1. β-Ga₂O₃ (C2/m), Sb replacing Ga, neutral defects on octahedrally coordinated Ga sites at 1×10²⁰ cm⁻³: r2SCAN + T-matrix and Boltzmann transport (remark: this method missed its lab check; the longest shear waves are probably too slow) average phonon-defect scattering rate at 1 THz 2.2 ns⁻¹
2. the aqueous equilibrium [Hf(OH)6]²⁻ + C2H5NO2 ⇌ [Hf(C2H4NO2)(OH)5]²⁻ + H2O, ligand, in any protonation state: glycinate: r2SCAN-D4/SMD//B3LYP-D4 with 12 explicit outer waters (remark: not checked against measurements, and ωB97M-V/SMD's mean absolute error on binding constants is 1.8 log units; a structure keeps a stray imaginary mode) logarithm of the equilibrium constant (log_10 K) at 25 °C 2.8
3. atomic F adsorbed on amorphous HfO2 with 6.7 OH per nm², coverage 0.84 per nm²: RPBE-D3//r2SCAN+rVV10 (remark: not checked against measurements; one small patch, and a learned potential made the glass) adsorbate binding energy Eb (more negative = stronger binding) -2.76 eV, E_ads (vs. ½ F₂) -1.78 eV
4. vacuum-separated Hf₀.₅Zr₀.₅O₂ (010) slab containing 6 cation layers and constructed from the monoclinic structure (space group P21/c), alternating Hf and Zr planes, 2 HF adsorbed per 27 Å² cell on each surface: HSE06 on r2SCAN+rVV10 geometries (remark: not checked against measurements) surface formation energy (mean of both faces, relative to the crystal and free HF at 0 K) -0.84 J/m², energy with respect to the bulk monoclinic (P21/c) phase and isolated HF at 0 K -231.5 meV per cation, binding energy per adsorbed HF relative to the pristine film (negative for favorable binding) -1.818 eV
5. Mo(CH2CHCH2)Cp(CO)2 adsorbed on Mo(110): r2SCAN+rVV10//rev-vdW-DF2 (remark: the same calculation in rev-vdW-DF2 missed its lab check on binding energies) Gibbs free energy change on adsorption (harmonic) at 200 °C and 10 Pa -4.28 eV, Gibbs free energy change on adsorption (harmonic) at 300 °C and 10 Pa -3.94 eV, Gibbs free energy change on adsorption (harmonic) at 400 °C and 10 Pa -3.61 eV
6. reactant-side complex (gas-phase oxidative addition, IrCl(CO)₂ + HCl → IrHCl₂(CO)₂), spin multiplicity 1: ωB97X-D3(BJ) chlorine–hydrogen distance for the bond that the reaction cleaves 1.33 Å, Cl–H Mayer BO (bond cleaved in the reaction) 0.83, Ir–Cl distance (bond formed in the reaction) 2.44 Å, MBO of the Ir–Cl bond that forms in the reaction 0.42, Ir–H distance (bond formed in the reaction) 2.58 Å, MBO of the Ir–H bond that forms in the reaction 0.00
7. amorphous phase of In-Ga-Zn-O with 1:3:6 cation stoichiometry, Ga atom (bonded to 4 O; 2.53 Å from the defect) at interstitial H (charge -1; as H on metal; nearest metals Ga at 1.6 Å, Zn at 1.9 Å, Ga at 2.5 Å, Zn at 3.2 Å and Zn at 3.5 Å): r2SCAN (remark: such values missed their lab check; a learned potential made the glass; usually not the lowest form at this charge) ⁷¹Ga quadrupole coupling C_Q (eQV_zz/h) 12.6 MHz, EFG asymmetry parameter η 0.85
8. gaseous TiCl4, name: titanium tetrachloride: binary-encounter-Bethe (BEB) theory on Hartree-Fock orbitals with an ωB97M-V threshold (remark: not checked against measurements; Hartree-Fock's electronic state may differ from DFT's) k_ion (Maxwellian electrons, kBT = 2 eV) 1.8e-16 m³/s, k_ion (Maxwellian electrons, kBT = 3 eV) 2e-15 m³/s, k_ion (Maxwellian electrons, kBT = 5 eV) 1.7e-14 m³/s, k_ion (Maxwellian electrons, kBT = 10 eV) 9.7e-14 m³/s
9. GaN, Ca replacing Ga, total magnetization (μB): 1 for q = 0, 0 for q = -1: r2SCAN (remark: this method missed its lab check) ε(0/−1) − Ev 0.16 eV, Ec − ε(0/−1) 2.21 eV [experiment: GaN (P63mc): defect level above the valence band = 169 meV (for Ca, acceptor, ion-implanted, approximate), defect level above the valence band = 169 meV (for Ca, acceptor activation energy)]
10. Al(CH₃)F adsorbed at the Al-terminated γ-TiAl(110) surface: rev-vdW-DF2 net atoms-in-molecules (AIM) charge of the adsorbate -0.56 e, work function change upon adsorption at one adsorbate per 1.37 nm² 0.08 eV, largest harmonic frequency of the adsorbed species 3009 1/cm
11. RuCp2 adsorbed on bare RuAl(110), intact molecule, surface coverage 1.00 nm^-2: r2SCAN+rVV10 (remark: this method missed its lab check; at best metastable, as a reacted form is lower in r2SCAN+rVV10) adsorbate binding energy Eb (more negative = stronger binding) -0.97 eV
12. amorphous phase of In-Ga-Zn-O with 5:1:3 cation stoichiometry, O atom (bonded to 2 In, 1 Ga and 1 Zn at 2.05 to 2.13 Å), quenched sample no. 3, free of defects: LAK on r2SCAN geometries (remark: such values missed their lab check; a learned potential made the glass) oxygen-17 quadrupolar coupling C_Q 2.63 MHz
13. bare Si(100) in the p(2×2) buckled-dimer reconstruction, surface Si atom (bonded to 3 Si, and to Cl of the adsorbate; 0.3 Å below the adsorbate-free surface's top heavy atom; one of 2 alike) beside reacted MoOCl4 (split into Cl2MoO (on Si) and 2 × Cl (on Si)), adsorption density 0.85 nm⁻²: r2SCAN on r2SCAN+rVV10 geometries (remark: other products may be lower) atoms-in-molecules (AIM) charge on Si in the ground state 0.71 e, Bader charge of Si with the core hole (hole charge included) -0.51 e, highest minus lowest initial-state Si 2p3/2 core-level shift (CLS) among like atoms 0.21 eV
14. TiB2 (P6/mmm), Si on B's site: r2SCAN (remark: not checked against measurements; may not be converged with the cell's size) solution energy of Si relative to bulk Si and bulk B 3.18 eV
15. α-cristobalite SiO₂(101) at a single-silanol coverage of 4.9 groups/nm², etch step (*O)2ZrF2 + HF(g) + H2O(g) → (*O)ZrF3···*OH + H2O(g) (HF adding across the Zr-O back bond, with H2O as the proton's relay; once the site has reacted with 1 HF; Zr in place of the reacting Si atom; the site also has a dative bond to *OH), 1.63 nm² surface cell: rev-vdW-DF2//r2SCAN+rVV10 (remark: r2SCAN+rVV10 missed its lab check on barriers; the product is barely a minimum) transition-state energy relative to the adsorbed products 0.01 eV
16. reaction Ir(acac)(CO)2* → Ir(acac)(CO)* + CO* on Ir(111), acac: acetylacetonate: RPBE//rev-vdW-DF2 energy barrier for the surface reaction from the adsorbed initial state 0.79 eV, transition-state energy referenced to the vapor-phase reactant -0.18 eV